Relaxed structures from a DFT study of the reaction O-AlMe2* + H2 → O-AlHMe* + CH4 (co-reactant's ligand exchange; following O-H* + AlMe3 → O-AlMe2* + CH4; the grafted Al is bonded to one O and one OH of the surface) on α-cristobalite SiO2(101) with 4.9 single silanols per nm²

They can include metastable forms, forms that only their symmetry keeps from distorting, and reference structures, such as a clean host or a free molecule. Many lattices were held, and may come from another functional. Learned potentials proposed many of the starting structures, and made any amorphous part.

A slab (1 Al, 2 C, 23 H, 64 O and 32 Si atoms), relaxed in r2SCAN+rVV10 with the first 40 atoms held:
122
Lattice="12.8567 0 0 -2.0524 12.6918 0 0 0 25" pbc="T T F"
H 7.08 2.814 6
H 3.353 5.987 6
H -0.375 9.16 6
H 8.755 12.333 6
H 1.73 0.184 6.474
H 10.859 3.357 6.474
H 7.132 6.53 6.474
H 3.405 9.703 6.474
O 5.86 1.102 7.332
O 2.133 4.275 7.332
O 11.262 7.448 7.332
O 7.535 10.621 7.332
Si 6.589 2.542 7.355
Si 2.862 5.715 7.355
Si -0.866 8.888 7.355
Si 8.264 12.061 7.355
Si 2.254 0.295 7.843
O 9.267 0.518 7.774
Si 11.383 3.467 7.843
O 5.539 3.691 7.774
Si 7.656 6.64 7.843
O 1.812 6.864 7.774
Si 3.929 9.813 7.843
O 10.941 10.037 7.774
O 0 2.816 7.898
O 9.129 5.989 7.898
O 5.402 9.162 7.898
O 1.675 12.335 7.898
Si 5.232 0.017 8.345
O 2.383 1.84 8.29
Si 1.505 3.19 8.345
O 11.512 5.013 8.29
Si 10.634 6.363 8.345
O 7.785 8.186 8.29
Si 6.907 9.536 8.345
O 4.058 11.358 8.29
O 7.806 2.577 8.414
O 4.078 5.75 8.414
O 0.351 8.923 8.414
O 9.481 12.096 8.414
Si 9.105 1.718 8.855
O 10.408 2.674 8.868
Si 5.379 4.895 8.855
O 6.683 5.848 8.866
Si 1.65 8.065 8.853
O 2.955 9.02 8.865
Si 10.783 11.237 8.857
O -0.776 12.198 8.864
O 5.224 0.666 9.824
O 1.511 3.836 9.82
O 10.644 7 9.827
O 6.955 10.189 9.815
O 1.454 7.478 10.344
O 8.902 1.145 10.359
O 5.19 4.349 10.367
O 10.609 10.657 10.356
O 0.021 2.197 11.239
O 5.457 8.513 11.176
Si 6.252 9.922 11.231
O 1.675 11.728 11.238
Si 4.525 0.439 11.261
Si 0.817 3.61 11.254
O 9.186 5.342 11.255
Si 9.965 6.766 11.266
O 5.213 11.128 11.531
O 3.555 1.677 11.617
O -0.195 4.829 11.57
O 8.942 7.976 11.588
Si 9.364 1.349 11.9
Si 5.64 4.57 11.909
Si 1.909 7.727 11.88
Si 11.063 10.883 11.9
O 3.386 7.124 12.143
O 10.836 0.756 12.161
O 7.106 3.959 12.182
O 2.031 9.294 12.218
O -0.332 10.286 12.206
O -1.7 12.459 12.246
O 9.448 2.909 12.295
O 5.76 6.136 12.299
O 5.722 0.442 12.369
Si 12.387 1.145 12.382
O 1.972 3.644 12.382
Si 8.66 4.315 12.404
O 11.118 6.804 12.401
Si 4.929 7.517 12.353
O 7.381 9.957 12.386
Si 1.226 10.689 12.427
Si -0.411 5.939 12.736
Si 8.716 9.101 12.737
Si 4.977 12.253 12.656
O 8.311 0.519 12.834
Si 3.298 2.802 12.763
O 4.575 3.795 12.847
O 0.859 6.936 12.827
O 9.978 10.106 12.824
O -0.231 1.829 13.84
O 5.173 8.303 13.771
O 1.602 11.348 13.823
O 8.916 5.002 13.859
O 4.579 11.393 14.046
O -0.76 5.2 14.145
H 6.06 8.203 14.15
H 4.908 10.472 14.075
H 0.664 1.739 14.202
O 2.91 2.134 14.187
H 9.831 4.969 14.177
O 8.356 8.381 14.153
H -0.346 4.346 14.32
H 8.744 7.516 14.329
H 3.54 1.56 14.644
Al 2.849 11.467 15.052
H 5.42 1.358 15.189
H -0.469 12.157 15.173
H 3.041 8.941 15.531
H -0.954 12.351 15.706
C 5.086 0.557 15.863
C 3.035 9.856 16.134
H 4.205 0.918 16.408
H 5.874 0.486 16.623
H 3.947 9.845 16.741
H 2.196 9.761 16.834

A slab (1 Al, 2 C, 23 H, 64 O and 32 Si atoms), relaxed in r2SCAN+rVV10 with the first 40 atoms held:
122
Lattice="12.8567 0 0 -2.0524 12.6918 0 0 0 25" pbc="T T F"
H 7.08 2.814 6
H 3.353 5.987 6
H -0.375 9.16 6
H 8.755 12.333 6
H 1.73 0.184 6.474
H 10.859 3.357 6.474
H 7.132 6.53 6.474
H 3.405 9.703 6.474
O 5.86 1.102 7.332
O 2.133 4.275 7.332
O 11.262 7.448 7.332
O 7.535 10.621 7.332
Si 6.589 2.542 7.355
Si 2.862 5.715 7.355
Si -0.866 8.888 7.355
Si 8.264 12.061 7.355
Si 2.254 0.295 7.843
O 9.267 0.518 7.774
Si 11.383 3.467 7.843
O 5.539 3.691 7.774
Si 7.656 6.64 7.843
O 1.812 6.864 7.774
Si 3.929 9.813 7.843
O 10.941 10.037 7.774
O 0 2.816 7.898
O 9.129 5.989 7.898
O 5.402 9.162 7.898
O 1.675 12.335 7.898
Si 5.232 0.017 8.345
O 2.383 1.84 8.29
Si 1.505 3.19 8.345
O 11.512 5.013 8.29
Si 10.634 6.363 8.345
O 7.785 8.186 8.29
Si 6.907 9.536 8.345
O 4.058 11.358 8.29
O 7.806 2.577 8.414
O 4.078 5.75 8.414
O 0.351 8.923 8.414
O 9.481 12.096 8.414
Si 9.107 1.72 8.852
O 10.409 2.676 8.865
Si 5.38 4.894 8.851
O 6.682 5.848 8.866
Si 1.65 8.066 8.856
O 2.954 9.019 8.866
Si 10.775 11.238 8.851
O -0.773 12.188 8.867
O 5.243 0.628 9.844
O 1.535 3.82 9.829
O 10.669 7.01 9.82
O 6.94 10.178 9.821
O 10.52 10.671 10.341
O 8.919 1.151 10.351
O 5.195 4.328 10.355
O 1.458 7.493 10.356
O 0.103 2.111 11.225
O 9.221 5.319 11.207
O 5.464 8.513 11.216
Si 4.601 0.378 11.307
Si 0.865 3.542 11.265
Si 9.995 6.742 11.254
Si 6.261 9.926 11.256
O 1.742 11.666 11.282
O -0.168 4.737 11.605
O 8.962 7.934 11.593
O 5.25 11.136 11.586
O 3.604 1.605 11.659
Si 9.401 1.355 11.884
Si 5.682 4.548 11.884
Si 1.923 7.688 11.897
Si 11.04 10.826 11.865
O -0.35 10.176 11.991
O 10.871 0.732 12.118
O 7.151 3.933 12.133
O 3.404 7.089 12.137
O 9.529 2.919 12.271
O 5.793 6.113 12.269
O 2.02 9.242 12.318
O -1.673 12.383 12.292
O 5.765 0.383 12.434
Si 12.421 1.084 12.368
O 2.016 3.558 12.402
Si 8.701 4.301 12.364
O 11.154 6.751 12.384
Si 4.947 7.485 12.364
O 7.418 9.925 12.386
Si 1.159 10.616 12.381
Si -0.391 5.874 12.741
Si 8.73 9.052 12.745
O 8.347 0.584 12.831
Si 3.372 2.758 12.77
O 4.632 3.768 12.838
O 0.887 6.861 12.832
O 10.007 10.041 12.835
Si 5.059 12.233 12.769
O -0.225 1.795 13.824
O 8.929 5.015 13.815
O 5.16 8.198 13.821
O 1.265 11.271 13.826
H 6.073 8.199 14.148
H 0.667 1.743 14.192
O 3.056 2.124 14.24
H 9.836 4.976 14.154
O -0.749 5.153 14.16
O 8.372 8.315 14.153
H 4.894 10.525 14.186
O 4.912 11.491 14.201
H -0.415 4.257 14.29
H 8.69 7.41 14.269
H 3.799 1.799 14.762
H 2.678 9.518 15.073
H 5.319 0.573 15.432
Al 1.236 11.668 15.477
C 2.845 9.32 16.134
C 4.616 0.206 16.188
H 2.933 8.241 16.258
H -0.032 11.199 16.293
H 3.76 9.81 16.463
H 4.159 1.055 16.711
H 2.002 9.651 16.751
H 3.185 12.394 16.937

A slab (1 Al, 2 C, 23 H, 64 O and 32 Si atoms), relaxed in r2SCAN+rVV10 with the first 40 atoms held:
122
Lattice="12.8567 0 0 -2.0524 12.6918 0 0 0 25" pbc="T T F"
H 7.08 2.814 6
H 3.353 5.987 6
H -0.375 9.16 6
H 8.755 12.333 6
H 1.73 0.184 6.474
H 10.859 3.357 6.474
H 7.132 6.53 6.474
H 3.405 9.703 6.474
O 5.86 1.102 7.332
O 2.133 4.275 7.332
O 11.262 7.448 7.332
O 7.535 10.621 7.332
Si 6.589 2.542 7.355
Si 2.862 5.715 7.355
Si -0.866 8.888 7.355
Si 8.264 12.061 7.355
Si 2.254 0.295 7.843
O 9.267 0.518 7.774
Si 11.383 3.467 7.843
O 5.539 3.691 7.774
Si 7.656 6.64 7.843
O 1.812 6.864 7.774
Si 3.929 9.813 7.843
O 10.941 10.037 7.774
O 0 2.816 7.898
O 9.129 5.989 7.898
O 5.402 9.162 7.898
O 1.675 12.335 7.898
Si 5.232 0.017 8.345
O 2.383 1.84 8.29
Si 1.505 3.19 8.345
O 11.512 5.013 8.29
Si 10.634 6.363 8.345
O 7.785 8.186 8.29
Si 6.907 9.536 8.345
O 4.058 11.358 8.29
O 7.806 2.577 8.414
O 4.078 5.75 8.414
O 0.351 8.923 8.414
O 9.481 12.096 8.414
Si 9.105 1.718 8.856
O 10.407 2.673 8.867
Si 5.379 4.894 8.855
O 6.682 5.849 8.865
Si 1.651 8.065 8.853
O 2.955 9.02 8.865
Si 10.783 11.237 8.856
O -0.776 12.198 8.863
O 5.225 0.667 9.824
O 1.511 3.84 9.819
O 10.642 7.003 9.825
O 6.952 10.19 9.815
O 1.455 7.476 10.343
O 8.907 1.14 10.358
O 5.19 4.345 10.365
O 10.608 10.654 10.353
O 0.028 2.196 11.237
O 5.463 8.513 11.181
Si 6.255 9.924 11.234
O 1.683 11.724 11.238
Si 4.528 0.437 11.262
Si 0.82 3.611 11.253
O 9.19 5.344 11.257
Si 9.967 6.769 11.267
O 5.215 11.128 11.537
O 3.554 1.673 11.617
O -0.194 4.827 11.575
O 8.945 7.979 11.594
Si 9.372 1.348 11.899
Si 5.645 4.564 11.907
Si 1.916 7.725 11.879
Si 11.071 10.882 11.893
O 3.393 7.12 12.136
O 10.844 0.756 12.165
O 7.112 3.953 12.175
O 2.037 9.29 12.218
O -0.326 10.278 12.193
O -1.689 12.457 12.238
O 9.457 2.909 12.286
O 5.766 6.131 12.295
O 5.726 0.446 12.369
Si 12.396 1.142 12.379
O 1.978 3.646 12.38
Si 8.665 4.312 12.402
O 11.125 6.809 12.396
Si 4.936 7.512 12.354
O 7.387 9.962 12.386
Si 1.23 10.685 12.426
Si -0.407 5.941 12.737
Si 8.722 9.108 12.74
Si 4.981 12.257 12.658
O 8.317 0.521 12.833
Si 3.301 2.799 12.76
O 4.581 3.788 12.846
O 0.869 6.93 12.826
O 9.987 10.109 12.824
O -0.211 1.821 13.839
O 5.18 8.291 13.775
O 1.598 11.344 13.822
O 8.916 4.991 13.86
O -0.76 5.207 14.149
H 4.924 10.492 14.094
O 4.582 11.407 14.053
H 0.698 1.771 14.171
O 2.907 2.134 14.185
H 9.83 4.962 14.182
H 6.063 8.183 14.16
O 8.36 8.402 14.162
H -0.349 4.352 14.326
H 8.801 7.573 14.381
H 3.533 1.559 14.645
H -1.088 8.771 14.606
Al 2.842 11.44 15.054
H -0.856 8.389 15.203
H 5.383 1.326 15.253
H 3.011 8.897 15.46
C 5.035 0.513 15.906
C 3.051 9.796 16.084
H 4.122 0.853 16.412
H 5.789 0.449 16.7
H 3.987 9.75 16.653
H 2.243 9.7 16.82

A slab (1 Al, 2 C, 23 H, 64 O and 32 Si atoms), relaxed in r2SCAN+rVV10 with the first 40 atoms held:
122
Lattice="12.8567 0 0 -2.0524 12.6918 0 0 0 25" pbc="T T F"
H 7.08 2.814 6
H 3.353 5.987 6
H -0.375 9.16 6
H 8.755 12.333 6
H 1.73 0.184 6.474
H 10.859 3.357 6.474
H 7.132 6.53 6.474
H 3.405 9.703 6.474
O 5.86 1.102 7.332
O 2.133 4.275 7.332
O 11.262 7.448 7.332
O 7.535 10.621 7.332
Si 6.589 2.542 7.355
Si 2.862 5.715 7.355
Si -0.866 8.888 7.355
Si 8.264 12.061 7.355
Si 2.254 0.295 7.843
O 9.267 0.518 7.774
Si 11.383 3.467 7.843
O 5.539 3.691 7.774
Si 7.656 6.64 7.843
O 1.812 6.864 7.774
Si 3.929 9.813 7.843
O 10.941 10.037 7.774
O 0 2.816 7.898
O 9.129 5.989 7.898
O 5.402 9.162 7.898
O 1.675 12.335 7.898
Si 5.232 0.017 8.345
O 2.383 1.84 8.29
Si 1.505 3.19 8.345
O 11.512 5.013 8.29
Si 10.634 6.363 8.345
O 7.785 8.186 8.29
Si 6.907 9.536 8.345
O 4.058 11.358 8.29
O 7.806 2.577 8.414
O 4.078 5.75 8.414
O 0.351 8.923 8.414
O 9.481 12.096 8.414
Si 1.645 8.064 8.847
Si 9.105 1.719 8.856
O 10.408 2.673 8.867
Si 5.378 4.896 8.858
O 6.683 5.847 8.866
O 2.956 9.013 8.868
Si 10.784 11.237 8.855
O -0.775 12.199 8.862
O 5.235 0.662 9.827
O 1.53 3.838 9.818
O 10.641 7.003 9.826
O 6.972 10.157 9.83
O 1.394 7.466 10.324
O 8.906 1.15 10.362
O 5.18 4.368 10.375
O 10.625 10.658 10.353
O 0.046 2.176 11.21
Si 0.84 3.588 11.248
O 5.498 8.484 11.226
O 1.738 11.673 11.23
Si 4.556 0.401 11.267
O 9.209 5.329 11.251
Si 9.981 6.758 11.274
Si 6.307 9.887 11.265
O 5.267 11.1 11.549
O 3.564 1.615 11.642
O -0.18 4.795 11.574
O 8.96 7.959 11.625
Si 1.894 7.673 11.846
Si 9.385 1.349 11.9
Si 5.636 4.559 11.92
Si 11.095 10.885 11.892
O 3.368 7.024 12.007
O 10.86 0.756 12.144
O 7.111 3.957 12.152
O 2.052 9.23 12.216
O -0.299 10.276 12.18
O -1.658 12.461 12.238
O 9.457 2.907 12.308
Si 4.875 7.485 12.338
O 5.757 0.411 12.372
Si 12.412 1.138 12.363
O 1.994 3.604 12.378
Si 8.662 4.312 12.397
O 5.727 6.114 12.375
O 11.148 6.779 12.392
O 7.423 9.91 12.427
Si 1.264 10.639 12.412
Si -0.4 5.899 12.743
Si 5.021 12.234 12.659
O 8.344 0.511 12.839
Si 3.312 2.756 12.77
O 4.593 3.743 12.849
O 0.879 6.889 12.834
Si 8.783 9.084 12.79
O 10.01 10.133 12.821
O 4.987 8.353 13.724
O -0.211 1.842 13.815
O 1.649 11.285 13.813
O 8.869 5.012 13.854
O -0.744 5.153 14.148
H 5.001 10.464 14.065
O 4.636 11.372 14.054
H 0.679 1.742 14.187
O 2.924 2.109 14.205
H 9.778 5.039 14.188
O 8.65 8.401 14.246
H -0.407 4.257 14.271
H 8.485 7.452 14.286
H 4.515 8.055 14.509
H 3.542 1.522 14.659
Al 2.906 11.349 15.033
H -0.484 12.085 15.11
H 5.387 1.217 15.326
H 2.73 8.805 15.405
H -1.038 12.281 15.571
C 5.042 0.384 15.955
C 3.112 9.649 15.995
H 4.143 9.427 16.299
H 4.097 0.684 16.427
H 5.768 0.331 16.776
H 2.526 9.648 16.921

A slab (1 Al, 2 C, 23 H, 64 O and 32 Si atoms), relaxed in r2SCAN+rVV10 with the first 40 atoms held:
122
Lattice="12.8567 0 0 -2.0524 12.6918 0 0 0 25" pbc="T T F"
H 7.08 2.814 6
H 3.353 5.987 6
H -0.375 9.16 6
H 8.755 12.333 6
H 1.73 0.184 6.474
H 10.859 3.357 6.474
H 7.132 6.53 6.474
H 3.405 9.703 6.474
O 5.86 1.102 7.332
O 2.133 4.275 7.332
O 11.262 7.448 7.332
O 7.535 10.621 7.332
Si 6.589 2.542 7.355
Si 2.862 5.715 7.355
Si -0.866 8.888 7.355
Si 8.264 12.061 7.355
Si 2.254 0.295 7.843
O 9.267 0.518 7.774
Si 11.383 3.467 7.843
O 5.539 3.691 7.774
Si 7.656 6.64 7.843
O 1.812 6.864 7.774
Si 3.929 9.813 7.843
O 10.941 10.037 7.774
O 0 2.816 7.898
O 9.129 5.989 7.898
O 5.402 9.162 7.898
O 1.675 12.335 7.898
Si 5.232 0.017 8.345
O 2.383 1.84 8.29
Si 1.505 3.19 8.345
O 11.512 5.013 8.29
Si 10.634 6.363 8.345
O 7.785 8.186 8.29
Si 6.907 9.536 8.345
O 4.058 11.358 8.29
O 7.806 2.577 8.414
O 4.078 5.75 8.414
O 0.351 8.923 8.414
O 9.481 12.096 8.414
Si 9.105 1.719 8.855
O 10.408 2.674 8.868
Si 5.379 4.894 8.855
O 6.682 5.848 8.865
Si 1.651 8.065 8.853
O 2.954 9.02 8.865
Si 10.783 11.236 8.857
O -0.777 12.199 8.864
O 5.224 0.667 9.824
O 1.509 3.838 9.819
O 10.644 7.004 9.825
O 6.947 10.19 9.815
O 1.458 7.475 10.343
O 8.909 1.147 10.36
O 5.191 4.343 10.364
O 10.61 10.654 10.354
O 0.026 2.199 11.246
O 5.451 8.52 11.184
Si 6.249 9.927 11.234
O 1.679 11.73 11.244
Si 4.526 0.443 11.262
Si 0.817 3.615 11.254
O 9.187 5.347 11.25
Si 9.964 6.772 11.264
O 5.215 11.137 11.54
O 3.553 1.68 11.616
O -0.196 4.832 11.572
O 8.94 7.98 11.587
Si 9.373 1.356 11.9
Si 5.644 4.567 11.906
Si 1.914 7.727 11.879
Si 11.068 10.88 11.897
O 3.389 7.12 12.146
O 10.841 0.761 12.173
O 7.111 3.957 12.177
O 2.038 9.294 12.213
O -0.328 10.281 12.2
O -1.693 12.456 12.239
O 9.459 2.918 12.289
O 5.765 6.135 12.289
O 5.723 0.453 12.37
Si 12.396 1.142 12.386
O 1.975 3.654 12.38
Si 8.664 4.319 12.399
O 11.118 6.81 12.398
Si 4.932 7.514 12.357
O 7.383 9.96 12.385
Si 1.229 10.687 12.429
Si -0.411 5.946 12.735
Si 8.717 9.106 12.736
Si 4.98 12.267 12.66
O 8.315 0.533 12.835
Si 3.299 2.807 12.759
O 4.581 3.793 12.847
O 0.861 6.939 12.826
O 9.982 10.107 12.824
O -0.211 1.812 13.849
O 5.18 8.285 13.78
O 1.602 11.338 13.828
O 8.916 5.007 13.855
O -0.764 5.214 14.147
H 4.942 10.519 14.12
O 4.584 11.425 14.06
H 0.701 1.769 14.176
O 2.901 2.141 14.182
H 9.83 4.974 14.176
H 6.069 8.187 14.155
O 8.357 8.39 14.155
H -0.331 4.374 14.341
H 8.755 7.53 14.337
H 3.529 1.567 14.642
H 7.718 11.921 14.876
Al 2.845 11.466 15.058
H 5.371 1.362 15.23
H 8.042 11.312 15.16
H 3.084 8.937 15.532
C 5.032 0.55 15.888
C 3.072 9.854 16.132
H 4.124 0.888 16.404
H 5.794 0.492 16.676
H 3.995 9.861 16.725
H 2.249 9.745 16.849

A slab (1 Al, 2 C, 23 H, 64 O and 32 Si atoms), relaxed in r2SCAN+rVV10 with the first 40 atoms held:
122
Lattice="12.8567 0 0 -2.0524 12.6918 0 0 0 25" pbc="T T F"
H 7.08 2.814 6
H 3.353 5.987 6
H -0.375 9.16 6
H 8.755 12.333 6
H 1.73 0.184 6.474
H 10.859 3.357 6.474
H 7.132 6.53 6.474
H 3.405 9.703 6.474
O 5.86 1.102 7.332
O 2.133 4.275 7.332
O 11.262 7.448 7.332
O 7.535 10.621 7.332
Si 6.589 2.542 7.355
Si 2.862 5.715 7.355
Si -0.866 8.888 7.355
Si 8.264 12.061 7.355
Si 2.254 0.294 7.843
O 9.266 0.518 7.774
Si 11.383 3.467 7.843
O 5.539 3.691 7.774
Si 7.656 6.64 7.843
O 1.812 6.864 7.774
Si 3.929 9.813 7.843
O 10.942 10.037 7.774
O 0 2.816 7.898
O 9.129 5.989 7.898
O 5.402 9.162 7.898
O 1.675 12.335 7.898
Si 5.232 0.017 8.345
O 2.383 1.84 8.29
Si 1.505 3.19 8.345
O 11.512 5.013 8.29
Si 10.634 6.363 8.345
O 7.785 8.186 8.29
Si 6.907 9.536 8.345
O 4.058 11.358 8.29
O 7.806 2.577 8.414
O 4.078 5.75 8.414
O 0.351 8.923 8.414
O 9.48 12.096 8.414
Si 1.646 8.064 8.848
Si 9.106 1.719 8.856
O 10.409 2.673 8.868
Si 5.377 4.895 8.856
O 6.682 5.848 8.867
O 2.956 9.014 8.869
Si 10.784 11.238 8.855
O -0.775 12.2 8.864
O 5.239 0.667 9.825
O 1.529 3.842 9.817
O 10.647 7.005 9.824
O 6.955 10.155 9.835
O 1.402 7.464 10.325
O 8.915 1.151 10.363
O 5.178 4.35 10.366
O 10.622 10.659 10.352
O 0.055 2.178 11.216
Si 0.842 3.593 11.249
O 9.206 5.336 11.248
O 1.747 11.672 11.219
Si 4.557 0.403 11.263
Si 9.983 6.761 11.27
O 5.496 8.487 11.251
Si 6.303 9.891 11.28
O 3.557 1.612 11.638
O -0.178 4.799 11.579
O 8.963 7.966 11.614
O 5.273 11.107 11.586
Si 1.903 7.673 11.848
Si 9.399 1.359 11.898
Si 5.643 4.542 11.907
Si -1.753 10.885 11.887
O 3.372 7.018 12.02
O 7.119 3.937 12.137
O 10.869 0.758 12.151
O 2.062 9.231 12.212
O -0.29 10.271 12.163
O -1.649 12.459 12.237
O 9.479 2.918 12.299
O 5.74 6.098 12.348
O 5.754 0.423 12.37
Si 12.423 1.137 12.368
O 2.001 3.613 12.375
Si 8.664 4.312 12.389
O 11.148 6.784 12.39
Si 4.885 7.468 12.352
O 7.434 9.914 12.431
Si 1.272 10.639 12.401
Si -0.399 5.907 12.744
Si 5.024 12.262 12.673
O 8.35 0.537 12.841
Si 3.314 2.756 12.765
O 4.602 3.732 12.845
O 0.88 6.896 12.835
Si 8.795 9.087 12.782
O 10.024 10.132 12.822
O -0.193 1.831 13.823
O 8.855 5.011 13.848
O 5.022 8.285 13.758
O 1.65 11.293 13.799
O 4.635 11.465 14.102
H 0.712 1.775 14.165
O 2.916 2.113 14.2
H 9.761 5.046 14.187
O -0.747 5.17 14.153
O 8.676 8.395 14.238
H -0.395 4.283 14.292
H 8.456 7.457 14.272
H 5.14 10.649 14.267
H 4.514 8.006 14.527
H 3.528 1.521 14.657
Al 2.878 11.361 15.04
H 5.309 1.227 15.409
H 2.73 8.815 15.378
H 6.965 9.923 15.484
H 6.648 10.454 15.904
C 4.946 0.377 16.004
C 3.103 9.653 15.983
H 4.134 9.431 16.289
H 3.975 0.654 16.436
H 5.634 0.319 16.856
H 2.513 9.637 16.906

A slab (1 Al, 1 C, 19 H, 64 O and 32 Si atoms), relaxed in r2SCAN+rVV10 with the first 40 atoms held:
117
Lattice="12.8567 0 0 -2.0524 12.6918 0 0 0 25" pbc="T T F"
H 7.08 2.814 6
H 3.353 5.987 6
H -0.375 9.16 6
H 8.755 12.333 6
H 1.73 0.184 6.474
H 10.859 3.357 6.474
H 7.132 6.53 6.474
H 3.405 9.703 6.474
O 5.86 1.102 7.332
O 2.133 4.275 7.332
O 11.262 7.448 7.332
O 7.535 10.621 7.332
Si 6.589 2.542 7.355
Si 2.862 5.715 7.355
Si -0.866 8.888 7.355
Si 8.264 12.061 7.355
Si 2.254 0.295 7.843
O 9.267 0.518 7.774
Si 11.383 3.467 7.843
O 5.539 3.691 7.774
Si 7.656 6.64 7.843
O 1.812 6.864 7.774
Si 3.929 9.813 7.843
O 10.941 10.037 7.774
O 0 2.816 7.898
O 9.129 5.989 7.898
O 5.402 9.162 7.898
O 1.675 12.335 7.898
Si 5.232 0.017 8.345
O 2.383 1.84 8.29
Si 1.505 3.19 8.345
O 11.512 5.013 8.29
Si 10.634 6.363 8.345
O 7.785 8.186 8.29
Si 6.907 9.536 8.345
O 4.058 11.358 8.29
O 7.806 2.577 8.414
O 4.078 5.75 8.414
O 0.351 8.923 8.414
O 9.481 12.096 8.414
Si 9.106 1.719 8.855
O 10.408 2.675 8.867
Si 5.379 4.894 8.854
O 6.682 5.85 8.864
Si 1.65 8.063 8.852
O 2.953 9.021 8.865
Si 10.782 11.237 8.856
O -0.776 12.197 8.864
O 5.224 0.673 9.819
O 1.52 3.83 9.825
O 10.652 7.007 9.823
O 6.93 10.189 9.82
O 1.457 7.459 10.336
O 8.916 1.147 10.36
O 5.194 4.339 10.36
O 10.602 10.653 10.352
O 0.044 2.187 11.247
O 9.189 5.348 11.237
O 5.452 8.523 11.21
O 1.693 11.729 11.244
Si 4.523 0.451 11.254
Si 0.836 3.602 11.264
Si 9.972 6.768 11.26
Si 6.253 9.927 11.252
O 3.548 1.68 11.611
O -0.18 4.819 11.579
O 8.949 7.977 11.584
O 5.222 11.134 11.59
Si 9.39 1.365 11.896
Si 5.653 4.562 11.899
Si 1.919 7.71 11.869
Si 11.073 10.869 11.892
O 3.392 7.099 12.136
O 10.854 0.76 12.169
O 7.121 3.948 12.162
O 2.05 9.281 12.182
O -0.319 10.264 12.168
O -1.683 12.442 12.243
O 9.481 2.927 12.28
O 5.778 6.129 12.281
O 5.728 0.476 12.353
Si 12.411 1.133 12.387
O 1.982 3.634 12.404
Si 8.671 4.321 12.388
O 11.125 6.797 12.395
Si 4.931 7.5 12.367
O 7.399 9.959 12.392
Si 1.235 10.666 12.406
Si -0.403 5.936 12.736
Si 8.729 9.095 12.739
Si 4.986 12.305 12.664
O 8.327 0.556 12.836
Si 3.317 2.795 12.777
O 4.591 3.793 12.84
O 0.865 6.936 12.824
O 9.996 10.094 12.827
O 8.919 5.013 13.843
O 5.158 8.245 13.807
O 1.592 11.284 13.823
O -0.195 1.801 13.851
O 4.554 11.54 14.103
H 0.712 1.746 14.188
O 2.976 2.116 14.203
H 9.829 4.969 14.173
O -0.756 5.21 14.151
H 6.05 8.157 14.176
O 8.371 8.372 14.153
H 4.934 10.655 14.247
H 8.757 7.504 14.324
H -0.319 4.374 14.351
H 3.638 1.533 14.632
Al 2.794 11.678 15.015
H 4.782 0.565 15.311
H 3.284 9.375 16.023
C 3.079 10.374 16.427
H 2.193 10.273 17.063
H 3.911 10.638 17.088

A slab (1 Al, 1 C, 19 H, 64 O and 32 Si atoms), relaxed in r2SCAN+rVV10 with the first 40 atoms held:
117
Lattice="12.8567 0 0 -2.0524 12.6918 0 0 0 25" pbc="T T F"
H 7.08 2.814 6
H 3.353 5.987 6
H -0.375 9.16 6
H 8.755 12.333 6
H 1.73 0.184 6.474
H 10.859 3.357 6.474
H 7.132 6.53 6.474
H 3.405 9.703 6.474
O 5.86 1.102 7.332
O 2.133 4.275 7.332
O 11.262 7.448 7.332
O 7.535 10.621 7.332
Si 6.589 2.542 7.355
Si 2.862 5.715 7.355
Si -0.866 8.888 7.355
Si 8.264 12.061 7.355
Si 2.254 0.295 7.843
O 9.267 0.518 7.774
Si 11.383 3.467 7.843
O 5.539 3.691 7.774
Si 7.656 6.64 7.843
O 1.812 6.864 7.774
Si 3.929 9.813 7.843
O 10.941 10.037 7.774
O 0 2.816 7.898
O 9.129 5.989 7.898
O 5.402 9.162 7.898
O 1.675 12.335 7.898
Si 5.232 0.017 8.345
O 2.383 1.84 8.29
Si 1.505 3.19 8.345
O 11.512 5.013 8.29
Si 10.634 6.363 8.345
O 7.785 8.186 8.29
Si 6.907 9.536 8.345
O 4.058 11.358 8.29
O 7.806 2.577 8.414
O 4.078 5.75 8.414
O 0.351 8.923 8.414
O 9.481 12.096 8.414
Si 1.645 8.063 8.847
Si 9.106 1.719 8.856
O 10.409 2.673 8.867
Si 5.378 4.896 8.856
O 6.682 5.849 8.865
O 2.955 9.013 8.868
Si 10.784 11.237 8.855
O -0.775 12.198 8.863
O 5.236 0.672 9.82
O 1.537 3.829 9.824
O 10.654 7.008 9.822
O 6.946 10.155 9.836
O 1.396 7.457 10.321
O 8.915 1.154 10.365
O 5.189 4.364 10.372
O 10.612 10.657 10.35
O 0.066 2.162 11.221
O 9.214 5.329 11.231
O 1.753 11.675 11.225
Si 4.553 0.412 11.257
Si 0.856 3.577 11.26
Si 9.989 6.755 11.264
O 5.474 8.505 11.263
Si 6.304 9.896 11.286
O 3.555 1.62 11.632
O -0.166 4.784 11.585
O 8.965 7.954 11.609
O 5.275 11.11 11.607
Si 1.904 7.666 11.841
Si 9.403 1.362 11.899
Si 5.648 4.553 11.916
Si -1.756 10.868 11.885
O 3.375 7.011 12.001
O 10.871 0.756 12.149
O 7.127 3.955 12.148
O -0.289 10.255 12.139
O 2.068 9.226 12.195
O -1.653 12.44 12.248
O 9.483 2.921 12.301
O 5.759 0.445 12.353
Si 12.428 1.123 12.372
O 2.001 3.591 12.402
Si 8.676 4.318 12.385
O 5.74 6.108 12.373
O 11.152 6.772 12.387
Si 4.877 7.472 12.356
O 7.442 9.913 12.428
Si 1.269 10.627 12.391
Si -0.393 5.898 12.742
Si 5.021 12.282 12.672
O 8.352 0.545 12.847
Si 3.329 2.746 12.784
O 4.605 3.741 12.843
O 0.884 6.89 12.831
Si 8.791 9.068 12.783
O 10.03 10.104 12.822
O -0.192 1.816 13.829
O 8.896 5.031 13.836
O 4.979 8.296 13.768
O 1.623 11.259 13.803
O 4.59 11.505 14.106
H 0.706 1.741 14.187
O 2.99 2.082 14.22
H 9.804 5.025 14.174
O -0.745 5.164 14.153
H 8.602 7.398 14.248
O 8.626 8.361 14.226
H 4.969 10.614 14.222
H -0.384 4.281 14.297
H 3.644 1.49 14.643
H 4.861 7.815 14.592
Al 2.829 11.617 15.001
H 4.812 0.492 15.349
H 3.007 9.244 15.925
C 3.086 10.248 16.361
H 4.051 10.315 16.875
H 2.316 10.302 17.138
